NH* → H* + N* on NH-precovered Ru(0001) (9.8 NH/nm²), simulation cell of 1.02 nm² in the surface plane by optB88-vdW//rev-vdW-DF2 (remark: not checked against measurements) -> surface reaction energy ΔE, each adsorbate in its own cell 0.41 eV
gaseous Ta(O)Et3 by PBE0-D3(BJ) -> distance from the central Ta to the ligand O atom 1.708 Å, distance from the central Ta to the ligand C atom 2.144 Å, intrinsic atomic orbital partial charge on the central tantalum 1.55 e, Bader charge of the central Ta atom 2.42 e